| Formula | Space group | Case | Functional | Remark | Result |
|---|---|---|---|---|---|
| HfB₂ | #191 | interstitial fluorine diffusion, rate-limiting transition state for 3D diffusion, F adjacent to 2 B | r2SCAN meta-GGA | - | F Bader charge -1.04 e; fluorine atomic volume V from Bader partitioning 7.4 Å^3 |
| (111)-oriented TiN with one NH on every N site of the next growth layer | - | F atom (bonded to Ti of the surface; one of 2 alike) of reacted ClF3 (split into ClF2 (on Ti) and F (on Ti)), 1.08 nm⁻² coverage | r2SCAN on r2SCAN+rVV10 geometries | an idealized termination; other products may be lower | ground-state Bader charge of F -0.67 e; Bader charge on F in the core-hole state, including the charge of the hole 0.02 e; adsorbate Bader electron gain in the core-hole state (overstates charge transfer) 0.41; spread of initial-state F 1s binding-energy shifts over like sites (maximum minus minimum) 0.09 eV |
| alpha-Al₂O₃ | #167 | defect pair of fluorine on the oxygen site and hafnium on the aluminum site, charge 0, atom: F with 2 Al at 1.82 to 1.86 Å, 1 Hf at 2.17 Å and 1 O at 2.31 Å, part of the defect | r2SCAN meta-GGA | - | ground-state Bader charge of F -0.92 e |
| In₂O₃(111) (bixbyite, clean surface) | - | F atom (bonded to 3 In of the surface) of reacted ClF3 (split into ClF2 (on In and O) and F (on In)), 0.56 nm⁻² coverage | r2SCAN on r2SCAN+rVV10 geometries | other products may be lower | ground-state Bader charge of F -0.78 e; Bader charge on F in the core-hole state, including the charge of the hole -0.05 e; adsorbate Bader electron gain in the core-hole state (overstates charge transfer) 0.23 |
| clean Al(111) | - | F atom (bonded to 2 Al of the surface) of reacted NF3 (split into N (on Al) and 3 × F (on Al)), 0.91 nm⁻² coverage | r2SCAN on r2SCAN+rVV10 geometries | other products may be lower | ground-state Bader charge of F -0.95 e; Bader charge on F in the core-hole state, including the charge of the hole -0.16 e; adsorbate Bader electron gain in the core-hole state (overstates charge transfer) 0.25 |
| bare, unpassivated (001) surface of the monoclinic polymorph of HfO₂ | - | F atom (bonded to C; F-C 1.30 Å; one of 2 alike) of intact adsorbed hexafluorobutadiene, 0.95 nm⁻² coverage | r2SCAN on r2SCAN+rVV10 geometries | the surface is metastable, as it has a lower form; at best metastable, as a reacted form is lower; a bond of the surface opens | ground-state Bader charge of F -0.64 e; Bader charge on F in the core-hole state, including the charge of the hole 0.08 e; adsorbate Bader electron gain in the core-hole state (overstates charge transfer) 0.17 |
| added fluorine atom in amorphous Ir₄₅Ta₅₅ | - | in one cell, at the highest saddle of the easiest endless path, with nearby atoms Ta 2.06, Ta 2.07, Ta 2.10, Ta 2.43 Å away | r2SCAN meta-GGA | a learned potential made the glass | net Bader charge of the fluorine atom -0.85 e; approximate partial volume of F 12.6 Å^3; max. host atom displacement (Ta moves most) 0.45 Å |
| an extra F atom in amorphous W64B20N16 | - | in one cell, at the highest saddle of the easiest endless path, with nearby atoms W 2.02, W 2.07, W 2.31, W 2.41 Å away | r2SCAN meta-GGA | a learned potential made the glass | net Bader charge of the fluorine atom -0.80 e; approximate partial volume of F 13.7 Å^3; max. host atom displacement (B moves most) 0.64 Å |
| hydroxylated wz-ZnO(0001) (5.6 μ-OH nm⁻²) | - | F atom (bonded to B, and to Zn of the surface; one of 2 alike) of intact adsorbed BF3, 0.92 nm⁻² coverage | r2SCAN on r2SCAN+rVV10 geometries | the slab has an unscreened polarization field; a bond of the surface opens | ground-state Bader charge of F -0.85 e; Bader charge on F in the core-hole state, including the charge of the hole -0.04 e; adsorbate Bader electron gain in the core-hole state (overstates charge transfer) 0.16 |
| added fluorine atom in amorphous W₂C | - | single-cell value, topmost saddle of the optimal percolation path, neighbors W (1.98 Å), W (2.07 Å), W (2.11 Å) | r2SCAN meta-GGA | a learned potential made the glass | net Bader charge of the fluorine atom -0.81 e; approximate partial volume of F 12.5 Å^3; max. host atom displacement (W moves most) 0.51 Å |
| bare (0001)-oriented slab of hexagonal La₂O₃ | - | F atom (bonded to Mo; one of 3 alike) of intact adsorbed MoF6, 0.83 nm⁻² coverage | r2SCAN on r2SCAN+rVV10 geometries | partly dissociated, with a bond stretched by over 18%; at best metastable, as a reacted form is lower; a bond of the surface opens | ground-state Bader charge of F -0.55 e; spread of initial-state F 1s binding-energy shifts over like sites (maximum minus minimum) 0.13 eV |
| bare MgO(100) | - | F atom (bonded to Mo, and to Mg of the surface; one of 4 alike) of intact adsorbed MoF6, coverage 0.71 per nm² | r2SCAN on r2SCAN+rVV10 geometries | a bond of the surface opens | ground-state Bader charge of F -0.66 e |
| clean (0001) surface of β-Si₃N₄ | - | F atom (bonded to Si of the surface; one of 3 alike) of reacted octafluorocyclobutane (split into C4F5 (on N and Si) and 3 × F (on Si)), 0.67 nm⁻² coverage | r2SCAN on r2SCAN+rVV10 geometries | the surface is metastable, as it has a lower form; other products may be lower | ground-state Bader charge of F -0.83 e; Bader charge on F in the core-hole state, including the charge of the hole -0.03 e; adsorbate Bader electron gain in the core-hole state (overstates charge transfer) 0.18; spread of initial-state F 1s binding-energy shifts over like sites (maximum minus minimum) 0.39 eV |
| TaB₂ | #191 | interstitial fluorine diffusion, rate-limiting transition state for 3D diffusion, F adjacent to 2 B | r2SCAN meta-GGA | the real crystal is probably full of vacancies, unlike this ideal one | F Bader charge -1.03 e; fluorine atomic volume V from Bader partitioning 7.5 Å^3 |
| bare, unpassivated (1̄11) surface of the monoclinic polymorph of ZrO₂ | - | F atom (bonded to C; F-C 1.36 Å) of intact adsorbed hexafluorobutadiene, 0.75 nm⁻² coverage | r2SCAN on r2SCAN+rVV10 geometries | at best metastable, as a reacted form is lower | ground-state Bader charge of F -0.66 e; Bader charge on F in the core-hole state, including the charge of the hole 0.06 e; adsorbate Bader electron gain in the core-hole state (overstates charge transfer) 0.26 |
| Si(100)-(2×1) with the dangling bond of every dimer atom saturated by one F | - | surface F atom (bonded to Zr of the adsorbate; 0.5 Å above the adsorbate-free surface's top heavy atom) beside reacted ZrCp(NMe2)3 (split into C9H17FN2Zr (with F from the slab, on F) and C2H6N (on Si)), 0.85 nm⁻² coverage | r2SCAN on r2SCAN+rVV10 geometries | other products may be lower | ground-state Bader charge of F -0.78 e; Bader charge on F in the core-hole state, including the charge of the hole -0.03 e |